DFT results

[r2SCAN with spin–orbit coupling] Bi2In4S9 in P2_1/m, #11, holes: Seebeck coefficient at 300 K and a carrier concentration of 1e+18 cm⁻³ = 600 μV/K, Seebeck coefficient at 300 K and a carrier concentration of 1e+19 cm⁻³ = 401 μV/K, Seebeck coefficient at 300 K and a carrier concentration of 1e+20 cm⁻³ = 207 μV/K, Seebeck coefficient at 300 K and a carrier concentration of 1e+21 cm⁻³ = 49 μV/K
[HSE06 with spin–orbit coupling] α-uranyl hydroxide, electrons (remark: The electrons are so heavy that they may hop rather than move in bands, which the calculation assumes): Seebeck coefficient at 300 K and a carrier concentration of 1e+18 cm⁻³ = -728 μV/K, Seebeck coefficient at 300 K and a carrier concentration of 1e+19 cm⁻³ = -529 μV/K, Seebeck coefficient at 300 K and a carrier concentration of 1e+20 cm⁻³ = -331 μV/K, Seebeck coefficient at 300 K and a carrier concentration of 1e+21 cm⁻³ = -137 μV/K
[r2SCAN with spin–orbit coupling] TbH2Br in R-3m, electrons: Seebeck coefficient at 300 K and a carrier concentration of 1e+18 cm⁻³ = -624 μV/K, Seebeck coefficient at 300 K and a carrier concentration of 1e+19 cm⁻³ = -427 μV/K, Seebeck coefficient at 300 K and a carrier concentration of 1e+20 cm⁻³ = -240 μV/K, Seebeck coefficient at 300 K and a carrier concentration of 1e+21 cm⁻³ = -102 μV/K
[r2SCAN with spin–orbit coupling] Hg(IO3)2 in P21, electrons: Seebeck coefficient at 300 K and a carrier concentration of 1e+18 cm⁻³ = -576 μV/K, Seebeck coefficient at 300 K and a carrier concentration of 1e+19 cm⁻³ = -379 μV/K, Seebeck coefficient at 300 K and a carrier concentration of 1e+20 cm⁻³ = -195 μV/K, Seebeck coefficient at 300 K and a carrier concentration of 1e+21 cm⁻³ = -64 μV/K
[r2SCAN with spin–orbit coupling] KAl2(PO4)2F·4H2O in Pba2, holes (remark: The holes are so heavy that they may hop rather than move in bands, which the calculation assumes): Seebeck coefficient at 300 K and a carrier concentration of 1e+18 cm⁻³ = 808 μV/K, Seebeck coefficient at 300 K and a carrier concentration of 1e+19 cm⁻³ = 609 μV/K, Seebeck coefficient at 300 K and a carrier concentration of 1e+20 cm⁻³ = 410 μV/K, Seebeck coefficient at 300 K and a carrier concentration of 1e+21 cm⁻³ = 208 μV/K
[r2SCAN with spin–orbit coupling] RbZn(HSeO3)2Br in P2/c, #13, electrons: Seebeck coefficient at 300 K and a carrier concentration of 1e+18 cm⁻³ = -526 μV/K, Seebeck coefficient at 300 K and a carrier concentration of 1e+19 cm⁻³ = -330 μV/K, Seebeck coefficient at 300 K and a carrier concentration of 1e+20 cm⁻³ = -154 μV/K, Seebeck coefficient at 300 K and a carrier concentration of 1e+21 cm⁻³ = -68 μV/K
[HSE06 with spin–orbit coupling] BaZn3V2O8(OH)2 in R-3m, #166, electrons: Seebeck coefficient at 300 K and a carrier concentration of 1e+18 cm⁻³ = -709 μV/K, Seebeck coefficient at 300 K and a carrier concentration of 1e+19 cm⁻³ = -511 μV/K, Seebeck coefficient at 300 K and a carrier concentration of 1e+20 cm⁻³ = -314 μV/K, Seebeck coefficient at 300 K and a carrier concentration of 1e+21 cm⁻³ = -126 μV/K
[r2SCAN with spin–orbit coupling] Sr2SeS in P4/mmm, #123, electrons: Seebeck coefficient at 300 K and a carrier concentration of 1e+18 cm⁻³ = -493 μV/K, Seebeck coefficient at 300 K and a carrier concentration of 1e+19 cm⁻³ = -298 μV/K, Seebeck coefficient at 300 K and a carrier concentration of 1e+20 cm⁻³ = -123 μV/K, Seebeck coefficient at 300 K and a carrier concentration of 1e+21 cm⁻³ = -30 μV/K
[r2SCAN with spin–orbit coupling] BaPd in Cmcm, #63, electrons (remark: The undoped crystal's own electrons and holes change the coefficient by 10 μV/K or more up to 10²⁰ per cm³ at 300 K, up to 10²⁰ at 600 K and up to 10²¹ at 900 K, and the second set's often at heavier doping and lower temperature too. Those values, of which some even have their sign reversed, hang on the overlap, and on giving electrons and holes the same relaxation time): Seebeck coefficient at 300 K and a carrier concentration of 1e+18 cm⁻³ = 28 μV/K, Seebeck coefficient at 300 K and a carrier concentration of 1e+19 cm⁻³ = 27 μV/K, Seebeck coefficient at 300 K and a carrier concentration of 1e+20 cm⁻³ = 18 μV/K, Seebeck coefficient at 300 K and a carrier concentration of 1e+21 cm⁻³ = -34 μV/K
[r2SCAN with spin–orbit coupling] indium vanadate-V, holes: Seebeck coefficient at 300 K and a carrier concentration of 1e+18 cm⁻³ = 615 μV/K, Seebeck coefficient at 300 K and a carrier concentration of 1e+19 cm⁻³ = 418 μV/K, Seebeck coefficient at 300 K and a carrier concentration of 1e+20 cm⁻³ = 237 μV/K, Seebeck coefficient at 300 K and a carrier concentration of 1e+21 cm⁻³ = 105 μV/K
[HSE06 with spin–orbit coupling] PdV2O6 in C2/c, #15, holes: Seebeck coefficient at 300 K and a carrier concentration of 1e+18 cm⁻³ = 602 μV/K, Seebeck coefficient at 300 K and a carrier concentration of 1e+19 cm⁻³ = 405 μV/K, Seebeck coefficient at 300 K and a carrier concentration of 1e+20 cm⁻³ = 216 μV/K, Seebeck coefficient at 300 K and a carrier concentration of 1e+21 cm⁻³ = 76 μV/K
[r2SCAN with spin–orbit coupling] BaZn(CO3)F2 in P6_3/m, #176, holes (remark: The holes are so heavy that they may hop rather than move in bands, which the calculation assumes): Seebeck coefficient at 300 K and a carrier concentration of 1e+18 cm⁻³ = 866 μV/K, Seebeck coefficient at 300 K and a carrier concentration of 1e+19 cm⁻³ = 668 μV/K, Seebeck coefficient at 300 K and a carrier concentration of 1e+20 cm⁻³ = 469 μV/K, Seebeck coefficient at 300 K and a carrier concentration of 1e+21 cm⁻³ = 267 μV/K